Calculated properties

r²SCAN predicts that B4O5F2 (Pnma, orthorhombic) has a ρ_calc of 2.83 g cm⁻³, a formation energy with respect to competing phases of -4 meV/atom and an energy of cohesion of 6.36 eV per atom.